Calculated properties

monoclinic Ge2MgO6Sr [C2/m, #12] was studied in hybrid DFT (HSE06), where its formation energy equals -2.25 eV atom⁻¹.
Within r2SCAN+rVV10, CaZn2As2 [P-3m1] is found to have a formation energy of -0.80 eV atom⁻¹.
Within DFT (r2SCAN), CaPtSi [I41md] is found to have a formation energy of -1.05 eV atom⁻¹.
gamma-CrHO2 [Cmc2_1, #36] was studied in r2SCAN+rVV10, where its formation energy equals -1.96 eV atom⁻¹. In the lab, Cr2O3(H2O) (phase not stated) shows a formation enthalpy of -358 kcal/mol, or -1.94 eV/atom (298 K).
rhombohedral AlF3H3K2Li [R-3m, #166] was studied in r2SCAN+rVV10, where its formation energy equals -1.96 eV atom⁻¹.
Within DFT (r2SCAN), trigonal C6K2Sb2Th [P-3m1, #164] is found to have a formation energy of -0.33 eV atom⁻¹.
Within DFT (r2SCAN), hexagonal Al2KPt3 [P6/mmm, #191] is found to have a formation energy of -0.78 eV atom⁻¹.
Within r2SCAN+rVV10, hexagonal Te2Th [P-62m, #189] is found to have a formation energy of -1.43 eV atom⁻¹.
Within r2SCAN+U, cubic Co2HgO4 [Fd-3m, #227] is found to have a formation energy of -0.95 eV atom⁻¹.
Within r2SCAN+rVV10, orthorhombic MgN2Si is found to have a formation energy of -1.42 eV atom⁻¹.
Mg6Al2Si [P-62m] was studied in DFT (r2SCAN), where its formation energy equals 0.00 eV atom⁻¹.
Within r2SCAN+U, monoclinic F3Mn [C2/c, #15] is found to have a formation energy of -2.77 eV atom⁻¹. Measurements on it find a formation enthalpy of -256 kcal/mol, or -2.78 eV/atom (298 K, mass spectrometry and calorimetry).
Within DFT (r2SCAN), tetragonal Cu2LiO4V [I-42m, #121] is found to have a formation energy of -1.75 eV atom⁻¹.
tetragonal Al2CaSe4 [I422, #97] was studied in DFT (r2SCAN), where its formation energy equals -1.38 eV atom⁻¹.
triclinic HNNa2O4 [P1, #1] was studied in r2SCAN+rVV10, where its formation energy equals -1.18 eV atom⁻¹.
Within r2SCAN+rVV10, Sn4P3 [R-3m] is found to have a formation energy of -0.05 eV atom⁻¹.
trigonal H6K2LiRh [P-3m1, #164] was studied in r2SCAN+rVV10, where its formation energy equals -0.48 eV atom⁻¹.
rhombohedral Ag3C6N6Y [R-3m, #166] was studied in DFT (r2SCAN), where its formation energy equals 0.11 eV atom⁻¹.
Within DFT (r2SCAN), cubic CaNbPt [F-43m, #216] is found to have a formation energy of -0.03 eV atom⁻¹.
Within DFT (PBEsol), cubic CaH6RhYb [F-43m, #216] is found to have a formation energy of -0.62 eV atom⁻¹.
rhombohedral GaInSe4Zn [R3m, #160] was studied in DFT (r2SCAN), where its formation energy equals -0.68 eV atom⁻¹.
Within r2SCAN+rVV10, cubic Cl6In2LiSc [Fm-3m, #225] is found to have a formation energy of -1.84 eV atom⁻¹.
cubic Na3Se4V [I-43m, #217] was studied in DFT (r2SCAN), where its formation energy equals -1.08 eV atom⁻¹.
Within DFT (r2SCAN), Th4Si3 [I-43d] is found to have a formation energy of -0.65 eV atom⁻¹.
Within HSE06+D3, TaNbO4Cl2 [Pm] is found to have a formation energy of -2.39 eV atom⁻¹.
Within DFT (r2SCAN), danburite (B2CaO8Si2) is found to have a formation energy of -2.99 eV atom⁻¹.
monoclinic GaNbO6Pb2 [Cm, #8] was studied in DFT (r2SCAN), where its formation energy equals -2.04 eV atom⁻¹.
Within DFT (r2SCAN), cubic Laves phase Ir2Lu is found to have a formation energy of -0.88 eV atom⁻¹.
monoclinic ordered NbS2I0.5Br1.5 [Cm, #8] was studied in r2SCAN+rVV10, where its formation energy equals -0.80 eV atom⁻¹.
tetragonal Cu7Sb [P4/mmm, #123] was studied in DFT (r2SCAN), where its formation energy equals 0.07 eV atom⁻¹.
SrAg2Bi2 [P4/nmm] was studied in DFT (PBE), where its formation energy equals -0.34 eV atom⁻¹.
orthorhombic Na2O3Si [Cmc2_1, #36] was studied in hybrid DFT (HSE06), where its formation energy equals -2.43 eV atom⁻¹. When it is measured, the formation enthalpy is -1561.5 kJ/mol (orthorhombic, 298 K).